At the optB88-vdW//rev-vdW-DF2 level, the H-transfer step from adsorbed NH2NH to the Ru(10-11) surface, NH2NH* → NH2N* + H* (remark: not checked against measurements) shows a reaction energy with each species adsorbed separately of -0.05 eV.
At the r2SCAN+rVV10 level, the reaction Zr-O + HCl → Zr-Cl + H-O of one molecule with one Zr-O bond in ZrO2 in non-crystalline form (one 1.94 Å bond screened for low saddle-point and product energies, nearest neighbours 6 O for the attacked Zr and 2 Zr for the leaving O, whose bond angle is 150°) (remark: this method missed its lab check on reaction energies; a learned potential made the glass; other bonds change too; the search is unsure in glasses with a metal; the molecule falls apart with no barrier; includes a lasting rearrangement of the glass) shows a reaction energy relative to the gas-phase molecule and the pristine glass (negative = exothermic) of -0.75 eV.
According to optB88-vdW//r2SCAN+rVV10, the reaction Mo(CO)6 → Mo(CO)5* + CO* at a full inhibitor layer of methanesulfonic acid (bound by MeSO3H → CH3SO3* + ½ H2; 5.9 per nm²), less one molecule per cell, on bare Mo(110) slab (slab cell with a surface area of 1.54 nm²) (remark: not checked against measurements; the reference layer relaxed to a lower form) has an adsorbed-product state energy with respect to the isolated reactants of 0.02 eV.
According to ωB97M-V//r2SCAN+rVV10, the reaction O-H* + HfCp(NMe2)3 → O-Hf(C5H5)(NMe2)2* + HNMe2 (HfCp(NMe2)3 = (cyclopentadienyl)tris(dimethylamido)hafnium) at a full inhibitor layer of benzenethiol (bound by PhSH + OH* → C6H5S* + H2O; 4.2 per nm²), less one molecule per cell, on amorphous HfO2 with 6.7 OH/nm² (slab cell with a surface area of 1.19 nm²) (remark: not checked against measurements; a surface atom is drawn up, over an unknown barrier; one patch of a glass that a learned potential made) has an adsorbed-product state energy with respect to the isolated reactants of -1.16 eV and a reaction energy from the separated reactants to the separated products of -0.47 eV.
At the r2SCAN+rVV10 level, the reaction F* + HfCp(NMe2)3 → NMe2* + Hf(C5H5)F(NMe2)2 (HfCp(NMe2)3 = (cyclopentadienyl)tris(dimethylamido)hafnium) on a-SiO2 with 4.1 F/nm² (slab cell with a surface area of 1.45 nm²) (remark: not checked against measurements; one patch of a glass that a learned potential made; the slab has a lower form) shows an adsorbed-product state energy with respect to the isolated reactants of -1.26 eV, a reaction energy from the separated reactants to the separated products of -0.62 eV and an E_des of the gaseous product of 0.64 eV.
At the rev-vdW-DF2//r2SCAN+rVV10 level, the reaction H* + H* → H2(g) (recombinative desorption) at the two atoms of one dimer (Si-H and Si-H) on otherwise clean silicon (001)-2×1 surface with one germanium atom just beneath the site (lateral cell area of 2.36 nm²) (remark: not checked against measurements) shows a net reaction energy to the desorbed, separated products of 1.80 eV, a ΔEr to the adsorbed product state, prior to desorption of 1.73 eV and a desorption energy of the gas-phase product of 0.06 eV.
At the r2SCAN+rVV10//rev-vdW-DF2 level, the H-transfer step from adsorbed CH3C(CH)OH to the Pt(111) surface, CH3C(CH)OH* → CH2C(CH)OH* + H* (remark: not checked against measurements) shows a reaction energy with each species adsorbed separately of -0.13 eV.
At the HSE06-D3(BJ)//r2SCAN+rVV10 level, the reaction Mo(CO)6 → Mo(CO)5* + CO at a full inhibitor layer of (dimethylamino)trimethylsilane (bound by SiMe3(NMe2) + H* → SiC3H9* + C2H7N; 2.7 per nm²) on amorphous Al2O3 with 7.2 OH/nm² (slab cell with a surface area of 1.11 nm²) (remark: not checked against measurements; one patch of a glass that a learned potential made; the separated products may be too high; the slab has a lower form) shows a reaction energy from the separated reactants to the separated products of 1.48 eV.
According to RPBE//rev-vdW-DF2, the reaction AlCpI* → AlI* + (Cp)* on Al/Sc-terminated Al3Sc(111) (remark: this method puts whole depositions too far uphill) has a reaction energy with each species adsorbed separately of -0.55 eV.
At the RPBE//rev-vdW-DF2 level, SiHCl2* dissociation into SiHCl* and Cl* on the Si-terminated C49-TiSi2(021) surface (a < c < b) (remark: not checked against measurements) shows a reaction energy with each species adsorbed separately of -0.38 eV.
According to RPBE//r2SCAN+rVV10, the etch step *Co + *I → CoI(g) (the Co is an adatom, and takes I from the terrace) on Co(0001) at a terrace loading of 1.2 I/nm² (A = 0.84 nm² per surface cell) (remark: not checked against measurements) has a reaction energy with the products still adsorbed of 0.07 eV.
According to RPBE//rev-vdW-DF2, CH3CH2CH2* → CH3CH2CH* + H* on Ni/Si-terminated NiSi(111) (remark: not checked against measurements) has a reaction energy with each species adsorbed separately of 0.31 eV.
According to r2SCAN+rVV10//rev-vdW-DF2, the H-transfer step from adsorbed SiHF to the Rh(111) surface, SiHF* → SiF* + H* (remark: not checked against measurements; the slab's lower magnetic state isn't used) has a reaction energy with each species adsorbed separately of -1.04 eV.
At the r2SCAN+rVV10//rev-vdW-DF2 level, breakdown of CH2OH already adsorbed on Co/Si-terminated CoSi(100) into CH2* and OH* (remark: not checked against measurements; the energy of spin polarization is rev-vdW-DF2's; the slab's lower magnetic state isn't used) shows a reaction energy with each species adsorbed separately of -1.00 eV.
According to rev-vdW-DF2//r2SCAN+rVV10, the etch step (*Si)GeH2F → *SiH + GeHF(g) (GeHF leaving) on Si(111) whose top-layer Si atoms each carry one H (A = 1.15 nm² per surface cell) (remark: r2SCAN+rVV10 missed its lab check on desorption; other bonds change too) has an energy change of reaction through to fully separated products of 1.33 eV.
According to optB88-vdW//rev-vdW-DF2, splitting of chemisorbed CH2NH into adsorbed CH2N and a hydrogen adatom on Al-terminated Al3Ti(110) (remark: not checked against measurements) has a reaction energy with each species adsorbed separately of -0.41 eV.
According to optB88-vdW//rev-vdW-DF2, splitting of chemisorbed SiHCl2 into adsorbed SiCl2 and a hydrogen adatom on Si-terminated CoSi2(111) (remark: not checked against measurements) has a reaction energy with each species adsorbed separately of -0.09 eV.
According to RPBE//rev-vdW-DF2, the reaction acac* + H2O2* → Hacac* + OOH* on Ir(111) (Hacac: acetylacetone (enol), acac: acetylacetonate) (remark: not checked against measurements) has a reaction energy with each species adsorbed separately of 0.15 eV.
At the r2SCAN+rVV10 level, the reaction AlMe2(OiPr) → AlMe(OiPr)* + Me* (AlMe2(OiPr) = isopropoxodimethylaluminium) on clean TiN(100) surface (slab cell with a surface area of 1.16 nm²) (remark: not checked against measurements) shows an adsorbed-product state energy with respect to the isolated reactants of -1.51 eV.
At the r2SCAN+rVV10 level, the etch step (*N)2SiF2 + F2(g) → (*N)SiF3 + *NF (F2 breaking the Si-N back bond; once the site has reacted with 1 HF; the site also has a dative bond to *NH2) on β-Si3N4(0001) with 6.0 NH2 and 6.0 NH per nm² (1.50 nm² cell) (remark: not checked against measurements) shows an energy of reaction, separated reactants to product of -3.33 eV.
At the RPBE//rev-vdW-DF2 level, cleavage of adsorbed cyclo[CH(SiCl2)CHCHCHCH] into adsorbed cyclopentadienyl and adsorbed SiCl2 on the Si-terminated NbSi2(10-12) surface (remark: not checked against measurements) shows a reaction energy with each species adsorbed separately of -0.28 eV.
At the rev-vdW-DF2 level, Al–F bond scission in AlF* to give Al* and F* on Al-terminated Al3Ta(110) (remark: this method puts whole depositions too far uphill) shows a reaction energy with each species adsorbed separately of -0.22 eV.